Gd2PtAl4Si2 in I4/mmm by DFT (r2SCAN) -> mass density 6.52 g/cm3, formation energy ΔE_cp relative to the most competing phases 4 meV per atom, atomisation energy per atom 4.94 eV atom⁻¹, D(E_F) 0.34 per eV per atom
ThSi in No. 63 by DFT-PBE -> mass density 8.87 g/cm3, atomisation energy per atom 6.10 eV atom⁻¹, D(E_F) 0.68 per eV per atom [lab value: ThSi (Pnma): density = 8.962 g/cm³ (X-ray)]
AgKF2 in No. 166 by DFT (r2SCAN) -> mass density 4.64 g/cm3, atomisation energy per atom 3.39 eV atom⁻¹
AlScMg2O5 in No. 160 by DFT (r2SCAN) -> mass density 3.37 g/cm3, formation energy ΔE_cp relative to the most competing phases 59 meV per atom, atomisation energy per atom 6.07 eV atom⁻¹
Bi7K3Se12 in No. 147 by r²SCAN+rVV10 -> mass density 5.74 g/cm3, formation energy ΔE_cp relative to the most competing phases 109 meV per atom, atomisation energy per atom 3.01 eV atom⁻¹
PbAu4Na in No. 216 by DFT (r2SCAN) -> mass density 13.53 g/cm3, atomisation energy per atom 3.12 eV atom⁻¹, D(E_F) 0.603 per eV per atom
Zn3Tl2O4 in No. 15 by r²SCAN+rVV10 -> mass density 8.20 g/cm3, formation energy ΔE_cp relative to the most competing phases 101 meV per atom, atomisation energy per atom 3.59 eV atom⁻¹
MoCa6H12 in No. 148 by r²SCAN+rVV10 -> mass density 2.40 g/cm3, atomisation energy per atom 3.03 eV atom⁻¹
Ir3Te6Se2 in No. 148 by DFT (r2SCAN) -> mass density 9.64 g/cm3, formation energy ΔE_cp relative to the most competing phases 97 meV per atom, atomisation energy per atom 3.88 eV atom⁻¹, D(E_F) 0.38 per eV per atom
VNa2KO4 in No. 121 by DFT-PBEsol -> mass density 2.78 g/cm3
InNiDy in No. 189 by DFT (r2SCAN) -> mass density 9.38 g/cm3, formation energy ΔE_cp relative to the most competing phases 5 meV per atom, D(E_F) 0.83 per eV per atom
Cd2Rb3Cl2F5 in No. 139 by DFT (r2SCAN) -> mass density 4.30 g/cm3, atomisation energy per atom 3.44 eV atom⁻¹
Pt2ThBa in No. 59 by r²SCAN+rVV10 -> mass density 11.81 g/cm3, formation energy ΔE_cp relative to the most competing phases -5 meV per atom, atomisation energy per atom 6.29 eV atom⁻¹, D(E_F) 0.68 per eV per atom
Hf2O in No. 164 by DFT (r2SCAN) -> mass density 13.57 g/cm3, atomisation energy per atom 7.10 eV atom⁻¹, D(E_F) 0.22 per eV per atom
Pd2TlS3 in No. 164 by r²SCAN+rVV10 -> mass density 6.85 g/cm3, formation energy ΔE_cp relative to the most competing phases -16 meV per atom, atomisation energy per atom 3.86 eV atom⁻¹
AgBa4Li3P2 in No. 160 by DFT (r2SCAN) -> mass density 3.87 g/cm3, atomisation energy per atom 2.93 eV atom⁻¹, D(E_F) 0.472 per eV per atom
Cd2Ir4B3 in No. 38 by r²SCAN+rVV10 -> mass density 14.68 g/cm3, formation energy ΔE_cp relative to the most competing phases 28 meV per atom, atomisation energy per atom 5.98 eV atom⁻¹, D(E_F) 0.26 per eV per atom
GaPrO3 in No. 167 by DFT-PBEsol -> mass density 7.44 g/cm3 [lab value: GaPrO3 (perovskite, Pnma): density = 7.399 g/cm³ (from unit-cell volume)]
Ba(OH)2·H2O in No. 26 by DFT (r2SCAN) -> mass density 3.70 g/cm3, formation energy ΔE_cp relative to the most competing phases -4 meV per atom, atomisation energy per atom 4.11 eV atom⁻¹ [lab value: Ba(OH)2(H2O) (phase not stated): density = 3.743 g/cm³ (298 K)]
IrThNa in No. 63 by r²SCAN+rVV10 -> mass density 8.89 g/cm3, atomisation energy per atom 5.50 eV atom⁻¹, D(E_F) 0.692 per eV per atom
Mo4MgB4 in No. 59 by r²SCAN+rVV10 -> mass density 7.39 g/cm3, formation energy ΔE_cp relative to the most competing phases 33 meV per atom, atomisation energy per atom 6.11 eV atom⁻¹, D(E_F) 0.34 per eV per atom
IrScB4 in No. 65 by DFT (r2SCAN) -> mass density 8.12 g/cm3, formation energy ΔE_cp relative to the most competing phases 10 meV per atom, atomisation energy per atom 6.62 eV atom⁻¹, D(E_F) 0.17 per eV per atom
Al8GdSr3 in No. 160 by DFT (r2SCAN) -> mass density 3.89 g/cm3, formation energy ΔE_cp relative to the most competing phases 36 meV per atom, atomisation energy per atom 3.51 eV atom⁻¹, D(E_F) 0.42 per eV per atom
MnCsO4 in No. 216 by r²SCAN+U -> mass density 3.37 g/cm3, formation energy ΔE_cp relative to the most competing phases 94 meV per atom [lab value: MnCsO4 (orthorhombic, Pnma): density = 3.597 g/cm³]
HgNa2S2 in No. 72 by DFT (r2SCAN) -> mass density 4.27 g/cm3, formation energy ΔE_cp relative to the most competing phases 89 meV per atom, atomisation energy per atom 2.55 eV atom⁻¹
ordered LiBa0.5Ca0.5H3 in No. 121 by DFT (r2SCAN) -> mass density 2.87 g/cm3, atomisation energy per atom 2.70 eV atom⁻¹
BePb6I14 in No. 146, spin-restricted by rev-vdW-DF2 -> mass density 5.76 g/cm3
In2Nb2C in No. 166 by DFT (r2SCAN) -> mass density 8.00 g/cm3, atomisation energy per atom 5.48 eV atom⁻¹, D(E_F) 0.419 per eV per atom
CaLi in No. 221 by DFT-PBE -> mass density 1.24 g/cm3, formation energy ΔE_cp relative to the most competing phases 25 meV per atom, atomisation energy per atom 1.75 eV atom⁻¹, D(E_F) 0.92 per eV per atom
BaCa3Au4 in P2/c by DFT-PBE -> mass density 7.77 g/cm3, formation energy ΔE_cp relative to the most competing phases 25 meV per atom, atomisation energy per atom 3.24 eV atom⁻¹, D(E_F) 0.58 per eV per atom
Li4Mg3O5 in R-3m by BEEF-vdW -> mass density 2.77 g/cm3
SnTl2Cl6 in No. 225 by r²SCAN+rVV10 -> mass density 5.11 g/cm3, formation energy ΔE_cp relative to the most competing phases -81 meV per atom, atomisation energy per atom 3.09 eV atom⁻¹